We ran DD-RSH-CAM on Ru on Hf's site in HfO2 (Pca21) (remark: not converged with the cell's size; less sure for a partly filled d or f shell; the carriers may be the host's own; a charge may not be stable) and found that its E(+4/+3) - E_VBM is 0.50 eV and its E_CBM - E(+4/+3) is 6.60 eV.
We ran dielectric-dependent range-separated hybrid r2SCAN on an unsupported puckered SnSe monolayer with two adjacent Se atoms removed from the same plane (remark: such values missed their lab check) and found that its E(+1/0) - E_VBM is 0.78 eV, its E_CBM - E(+1/0) is 1.41 eV and its defect level ε(+1/0) with respect to the vacuum level is -4.30 eV.
We ran r²SCAN on the Al–F complex (Al_Hf–F_O) in ordered Hf0.5Zr0.5O2 (Pc, monoclinic) (atomically ordered alloy, global-minimum geometry for each charge state q) (remark: one charge would lose its carrier to a band; not checked against measurements) and found that its E(0/−1) - E_VBM is 4.57 eV, its shift per unit pressure of the (0/-1) defect level measured from the valence band edge, E_T − E_V is 17 meV/GPa and its linear pressure coefficient of E_CBM − ε(0/-1) is -4 meV/GPa.
We ran HSE06 on Cr on Al's site in zinc-blende AlAs (F-43m) (remark: less sure for a partly filled d or f shell; this method missed its lab check) and found that its E(+1/0) - E_VBM is 0.29 eV, its E_CBM - E(+1/0) is 1.80 eV, its E(0/−1) - E_VBM is 1.06 eV and its E_CBM - E(0/−1) is 1.03 eV.
We ran r2SCAN with HSE06 band edges on Pd on C's site in C (Fd-3m) (remark: less sure for a partly filled d or f shell; the host's gap may be too narrow) and found that its E(+1/0) - E_VBM is 2.47 eV, its E_CBM - E(+1/0) is 2.83 eV, its E(0/−1) - E_VBM is 3.49 eV and its E_CBM - E(0/−1) is 1.81 eV.
When a Zn interstitial (Zn_i) in GaN is calculated with r2SCAN with HSE06 band edges (remark: a lower state may be missing; a charge may not be stable; the host's gap may be too narrow), the E(+2/0) - E_VBM is 3.08 eV and the E_CBM - E(+2/0) is 0.13 eV.
We ran r2SCAN with HSE06 band edges on interstitial Ti in zinc-blende BP (F-43m) (remark: a lower state may be missing; less sure for a partly filled d or f shell) and found that its E(+2/+1) - E_VBM is 0.42 eV, its E_CBM - E(+2/+1) is 1.54 eV, its E(+1/0) - E_VBM is 1.35 eV, its E_CBM - E(+1/0) is 0.61 eV, its E(0/−1) - E_VBM is 1.74 eV and its E_CBM - E(0/−1) is 0.22 eV.
We ran DD-RSH-CAM on a substitutional In impurity at the Ge site (In_Ge) in quartz-type GeO2 (remark: not converged with the cell's size; the host's gap may be too wide; this method missed its lab check) and found that its E(+3/0) - E_VBM is 3.47 eV and its E_CBM - E(+3/0) is 5.20 eV.
When a Ta interstitial (Ta_i) in Si (energetically preferred configuration in each charge state) is calculated with DD-r2SCAN (remark: the spin is unsure), the E(+1/0) - E_VBM is 0.57 eV, the shift per unit pressure of the (+1/0) defect level measured from the valence band edge, E_T − E_V is -15 meV/GPa and the linear pressure coefficient of E_CBM − ε(+1/0) is -2 meV/GPa. Experimentally, Si (Fd-3m) has a defect level below the conduction band of 0.58 eV (for Ta, donor, probably interstitial).
When C on O's site next to interstitial F in alpha-quartz SiO2 (P3221) (in its lowest form at each charge) is calculated with r²SCAN (remark: not checked against measurements), the E(+1/0) - E_VBM is 1.49 eV, the shift per unit pressure of the (+1/0) defect level measured from the valence band edge, E_T − E_V is 38 meV/GPa and the linear pressure coefficient of E_CBM − ε(+1/0) is 56 meV/GPa.
When a N interstitial (N_i) in beta-Si3N4 (energetically preferred configuration in each charge state) is calculated with r²SCAN (remark: not checked against measurements), the E(+1/0) - E_VBM is 0.58 eV, the shift per unit pressure of the (+1/0) defect level measured from the valence band edge, E_T − E_V is -2 meV/GPa and the linear pressure coefficient of E_CBM − ε(+1/0) is 16 meV/GPa.
We ran r2SCAN+rVV10 on an adatom of H on free-standing monolayer 1T-ZrS2 (remark: depends on the cell's size; the carrier is lower when delocalised; the same atoms are lower as another defect; such values missed their lab check) and found that its E(0/−1) - E_VBM is 1.95 eV, its E_CBM - E(0/−1) is -0.41 eV and its defect level ε(0/-1) with respect to the vacuum level is -4.85 eV.
We ran r²SCAN on a substitutional Ru impurity at the Al site (Ru_Al) in corundum (Al2O3) (energetically preferred configuration in each charge state) (remark: not checked against measurements) and found that its E(0/−1) - E_VBM is 3.68 eV, its shift per unit pressure of the (0/-1) defect level measured from the valence band edge, E_T − E_V is 9 meV/GPa and its linear pressure coefficient of E_CBM − ε(0/-1) is 40 meV/GPa.
When a H interstitial (H_i) in HfSiO4 (I41/amd, tetragonal) (spin state with total moment 1 μB for defect charge 0 and 0 μB for defect charge -1) is calculated with r²SCAN (remark: one charge is never the lowest (negative U); this method missed its lab check), the E(0/−1) - E_VBM is 2.61 eV and the E_CBM - E(0/−1) is 3.38 eV.
When Se_In defect in a free-standing InSe monolayer is calculated with dielectric-dependent range-separated hybrid r2SCAN (remark: such values missed their lab check), the E(−1/−2) - E_VBM is 3.18 eV, the E_CBM - E(−1/−2) is 0.00 eV and the defect level ε(-1/-2) with respect to the vacuum level is -3.77 eV.
We ran DD-RSH-CAM on a substitutional Mg impurity at the Nb site (Mg_Nb) in rhombohedral NbLiO3 (R3c, rhombohedral) and found that its E(+2/+1) - E_VBM is 1.95 eV, its E_CBM - E(+2/+1) is 4.35 eV, its E(+1/0) - E_VBM is 2.57 eV, its E_CBM - E(+1/0) is 3.72 eV, its E(0/−3) - E_VBM is 2.67 eV and its E_CBM - E(0/−3) is 3.62 eV.
We ran r2SCAN+rVV10 with HSE06 band edges on Br on S's site in 2H-MoS2 (P63/mmc) (remark: a charge may not be stable; this method missed its lab check) and found that its E(0/−1) - E_VBM is 1.38 eV and its E_CBM - E(0/−1) is 0.09 eV.
When the Sn–vacancy complex (Sn_Ga–V_O) in ZnGaInO4 (P2/m, monoclinic) (cation-ordered cell, O site with 2 Ga + 2 Zn neighbours and average bond length 1.99 Å, M = 1 μB at charge +2, M = 0 μB at charge +1) is calculated with HSE06 (remark: one charge is never the lowest (negative U); the pair isn't bound at some charges), the E(+2/+1) - E_VBM is 1.00 eV and the E_CBM - E(+2/+1) is 2.02 eV.
We ran HSE06 on a substitutional Zn impurity at the In site (Zn_In) in cubic In2O3 (at the 24d position, 6 × O at ⟨d⟩ = 2.19 Å) (remark: the host's gap may be too narrow; not checked against measurements) and found that its E(+2/+1) - E_VBM is 0.76 eV, its E_CBM - E(+2/+1) is 1.85 eV, its E(+1/−1) - E_VBM is 1.16 eV and its E_CBM - E(+1/−1) is 1.45 eV.
When a substitutional Si impurity at the Zn site (Si_Zn) in ZnO is calculated with DD-RSH-CAM + a hydrogenic model with r2SCAN's band mass (remark: the host's gap may be too wide), the E(+2/+1) - E_VBM is 3.81 eV, the E_CBM - E(+2/+1) is 0.13 eV, the E(+1/0) - E_VBM is 3.91 eV and the E_CBM - E(+1/0) is 0.03 eV.
When a carbon–silicon divacancy (V_C–V_Si) in 3C-SiC (F-43m, cubic) (energetically preferred configuration in each charge state) is calculated with DD-r2SCAN (remark: not checked against measurements), the E(+1/0) - E_VBM is 1.33 eV, the shift per unit pressure of the (+1/0) defect level measured from the valence band edge, E_T − E_V is -11 meV/GPa and the linear pressure coefficient of E_CBM − ε(+1/0) is 9 meV/GPa.
We ran DD-r2SCAN on a substitutional Ir impurity at the Al site (Ir_Al) in AlN (energetically preferred configuration in each charge state) (remark: not checked against measurements) and found that its E(+2/+1) - E_VBM is 1.97 eV, its shift per unit pressure of the (+2/+1) defect level measured from the valence band edge, E_T − E_V is -1 meV/GPa and its linear pressure coefficient of E_CBM − ε(+2/+1) is 45 meV/GPa.
When Pt on Ti's site in anatase TiO2 (I41/amd) is calculated with r2SCAN with HSE06 band edges (remark: not converged with the cell's size; spin-orbit coupling matters here, and is left out; less sure for a partly filled d or f shell; the carriers may be the host's own; a charge may not be stable; the host's gap is unsure), the E(+4/+3) - E_VBM is 0.38 eV and the E_CBM - E(+4/+3) is 3.25 eV.
We ran DD-RSH-CAM on Si on Y's site in YAG (Y3Al5O12) (Ia-3d) (remark: a charge may not be stable; the host's gap may be too wide; this method missed its lab check) and found that its E(+1/0) - E_VBM is 5.84 eV, its E_CBM - E(+1/0) is 2.25 eV, its E(0/−1) - E_VBM is 5.94 eV and its E_CBM - E(0/−1) is 2.15 eV.
When a substitutional Bi impurity at the Ga site (Bi_Ga) in beta-Ga2O3 (C2/m, monoclinic) (Wyckoff letter i, multiplicity 4, bonded to 6 O, mean bond length 2.00 Å) is calculated with DD-RSH-CAM (remark: spin-orbit coupling matters here, and is left out; the host's gap may be too wide), the E(+2/0) - E_VBM is 3.19 eV and the E_CBM - E(+2/0) is 2.55 eV.
We ran HSE06 on a V atom occupying the Hf lattice site in an unsupported 1T-HfS2 monolayer (remark: the defect holds the carrier little better than the perfect sheet does; one charge is never the lowest in HSE06 (negative U); such values missed their lab check) and found that its E(+1/0) - E_VBM is -0.12 eV, its E_CBM - E(+1/0) is 2.30 eV and its defect level ε(+1/0) with respect to the vacuum level is -7.18 eV.
We ran r2SCAN+rVV10 on a vacancy on an inner site of S in free-standing monolayer TiS3 (remark: a shallow level, mostly set by the cell's size; depends on the cell's size; the same atoms are lower as another defect; such values missed their lab check) and found that its E(+1/0) - E_VBM is 0.26 eV, its E_CBM - E(+1/0) is 0.26 eV and its defect level ε(+1/0) with respect to the vacuum level is -5.33 eV.
We ran r2SCAN with HSE06 band edges on a substitutional Sb impurity at the Be site (Sb_Be) in wurtzite BeO (remark: the host's gap may be too narrow) and found that its E(+1/0) - E_VBM is 6.08 eV, its E_CBM - E(+1/0) is 3.48 eV, its E(0/−1) - E_VBM is 6.71 eV, its E_CBM - E(0/−1) is 2.85 eV, its E(−1/−2) - E_VBM is 7.63 eV and its E_CBM - E(−1/−2) is 1.94 eV.
When an Al interstitial (Al_i) in 2H-WSe2 is calculated with DD-RSH-CAM (remark: a lower state may be missing; a charge may not be stable; this method missed its lab check), the E(+3/+2) - E_VBM is 0.01 eV and the E_CBM - E(+3/+2) is 1.50 eV.
We ran DD-RSH-CAM on a substitutional Ge impurity at the C site (Ge_C) in Si2CN4 (Aea2, orthorhombic) and found that its E(+2/+1) - E_VBM is 0.54 eV, its E_CBM - E(+2/+1) is 6.92 eV, its E(+1/0) - E_VBM is 1.32 eV, its E_CBM - E(+1/0) is 6.15 eV, its E(0/−1) - E_VBM is 3.76 eV and its E_CBM - E(0/−1) is 3.71 eV.
We ran HSE06 on a Br-on-As substitution in ZB AsGa (remark: not converged with the cell's size; spin-orbit coupling matters here, and is left out) and found that its E(+2/+1) - E_VBM is 1.32 eV and its E_CBM - E(+2/+1) is 0.04 eV.
When an adatom of Cl on free-standing monolayer GeS (puckered) is calculated with dielectric-dependent range-separated hybrid r2SCAN (remark: such values missed their lab check), the E(+1/−1) - E_VBM is 1.55 eV, the E_CBM - E(+1/−1) is 1.91 eV and the defect level ε(+1/-1) with respect to the vacuum level is -4.59 eV.